Computed values

| formula | space group | functional | remark | K/μ | longitudinal sound velocity v$_{L}$ [km/s] | transverse acoustic velocity [km/s] | mean sound velocity v$_{m}$ [km/s] | Debye temp. [K] | κ$_{L}$,min [W/m-K] |
|---|---|---|---|---|---|---|---|---|---|
| Cu$_{2}$ZnInS$_{4}$ | I$\bar{4}$2m | r2SCAN | metallic, and in good metals electrons carry most of the heat | 2.94 | 4.98 | 2.41 | 2.71 | 298 | 0.74 |
| GeV(BO$_{3}$)$_{2}$ | R$\bar{3}$ | r2SCAN+U | - | 1.66 | 8.52 | 4.92 | 5.47 | 783 | 2.4 |
| NbV$_{4}$W$_{5}$ | P4/mmm | r2SCAN | metallic, and in good metals electrons carry most of the heat | 4.09 | 4.99 | 2.14 | 2.42 | 293 | 0.85 |
| Y$_{3}$CBi | Cmcm | r2SCAN | metallic, and in good metals electrons carry most of the heat | 1.66 | 4.48 | 2.59 | 2.88 | 296 | 0.64 |
| NbV4Mo3 | Pmmm | r2SCAN | metallic, and in good metals electrons carry most of the heat | 6.00 | 5.67 | 2.10 | 2.38 | 290 | 0.92 |
| BaCu$_{4}$VO(PO$_{4}$)$_{4}$ | P42$_{1}$2 | r2SCAN+U | - | 2.00 | 5.51 | 3.02 | 3.36 | 435 | 1.2 |
| Sc2ZrNi9 | R-3m | r2SCAN | metallic, and in good metals electrons carry most of the heat | 2.32 | 6.05 | 3.16 | 3.54 | 450 | 1.3 |
| InAlI$_{4}$ | P2$_{1}$/m | r2SCAN+rVV10 | - | 2.09 | 2.03 | 1.10 | 1.23 | 106 | 0.20 |
| TlCu$_{2}$Se$_{2}$ | I4/mmm | r2SCAN | metallic, and in good metals electrons carry most of the heat | 2.43 | 2.94 | 1.52 | 1.70 | 182 | 0.43 |
| BaCuGa | P2$_{1}$3 | r2SCAN | metallic, and in good metals electrons carry most of the heat | 2.30 | 3.51 | 1.84 | 2.06 | 208 | 0.46 |
| CrCoAs2 | Pmn21 | r2SCAN | metallic, and in good metals electrons carry most of the heat | 1.55 | 5.02 | 2.95 | 3.27 | 394 | 0.99 |
| CdCl2-type cobalt(II) chloride | - | r2SCAN+U+rVV10 | - | 1.89 | 3.73 | 2.08 | 2.31 | 250 | 0.58 |
| FeNi5Cu2 | I4/mmm | r2SCAN | metallic, and in good metals electrons carry most of the heat | 2.24 | 5.91 | 3.13 | 3.50 | 470 | 1.4 |
| hP16-tungsten triboride | P6$_{3}$/mmc | r2SCAN | metallic, and in good metals electrons carry most of the heat | 1.18 | 8.06 | 5.09 | 5.60 | 797 | 2.3 |
| Fe$_{3}$Pt$_{7}$ | C2/m | r2SCAN | metallic, and in good metals electrons carry most of the heat | 3.17 | 4.36 | 2.06 | 2.31 | 282 | 0.79 |
| Sc$_{7}$Hf$_{2}$ | P$\bar{3}$1m | r2SCAN | metallic, and in good metals electrons carry most of the heat | 2.62 | 4.25 | 2.14 | 2.40 | 247 | 0.57 |
| Ni$_{6}$ZnAl | P4/mmm | r2SCAN | metallic, and in good metals electrons carry most of the heat | 2.22 | 6.15 | 3.26 | 3.65 | 488 | 1.4 |
| Mg3Pd2Zn4 | C2/m | r2SCAN | metallic, and in good metals electrons carry most of the heat | 2.04 | 4.62 | 2.52 | 2.81 | 331 | 0.84 |
| CaLaZn$_{4}$ | Immm | r2SCAN | metallic, and in good metals electrons carry most of the heat | 2.18 | 3.94 | 2.10 | 2.35 | 248 | 0.57 |
| La4As3Te | Pmmm | r2SCAN+rVV10 | metallic, and in good metals electrons carry most of the heat | 1.70 | 4.48 | 2.57 | 2.86 | 272 | 0.55 |
| Hf$_{2}$Ni$_{2}$AlSb | I$\bar{4}$2d | r2SCAN | - | 1.59 | 5.15 | 3.01 | 3.34 | 380 | 0.91 |
| HfP$_{2}$S$_{8}$ | P$\bar{4}$n2 | r2SCAN+rVV10 | - | 2.52 | 3.05 | 1.55 | 1.74 | 177 | 0.40 |
| C$_{5}$H$_{9}$Cl$_{5}$MoNO$_{2}$ | P2$_{1}$ | r2SCAN+rVV10 | - | 1.91 | 3.25 | 1.81 | 2.01 | 255 | 0.69 |
| CaZrIr | P4/nmm | r2SCAN | metallic, and in good metals electrons carry most of the heat | 4.87 | 3.60 | 1.45 | 1.64 | 168 | 0.43 |